Calculations on a neutral vacant Si site (next to 2 Ge, 3 Mo, 3 Si and 2 Ta) in Ge2MoSi4Ta2 (space group C2) (simulation box of 27 atoms) with r²SCAN yield a density of states within about 0.4 eV of the Fermi energy of 0.315 states/eV per atom.
Calculations on W3B (space group Cmcm) with BLYP yield a density of states within about 0.4 eV of the Fermi energy of 0.545 states/eV per atom.
Calculations on a neutral S vacancy in Y6SiTe3S2 (space group C2/m) (36-atom cell) with rev-vdW-DF2 yield a density of states within about 0.4 eV of the Fermi energy of 0.419 states/eV per atom.
Calculations on a neutral Au vacancy (next to 7 Au, 3 In and 2 Pd) in PdAu4In (space group C2/m) (36-atom cell) with HSE06 yield a density of states within about 0.4 eV of the Fermi energy of 0.262 states/eV per atom.
Calculations on ScCoPt2 (space group P4/mmm) with SOGGA11 yield a density of states within about 0.4 eV of the Fermi energy of 0.963 states/eV per atom, a spin polarization around the Fermi energy of -65.28 % and a maximum spin magnetic moment on a single atom of 1.532 μB.
With PBEsol, we obtain for GaPt2Sn2Y2 (space group P1) a density of states within about 0.4 eV of the Fermi energy of 0.439 states/eV per atom and a mixing energy relative to Y2Pt2Ga3 and Y2Pt2Sn3 in the C2/m structure of -11.65 meV atom⁻¹.
With r²SCAN+SOC, we obtain for AlCa3O (space group Pm-3m) a density of states within about 0.4 eV of the Fermi energy of 0.504 states/eV per atom.
Calculations on a neutral H interstitial in Ir2La6NiPt (space group R3) (simulation box of 30 atoms) with HSE06 yield a density of states within about 0.4 eV of the Fermi energy of 0.592 states/eV per atom.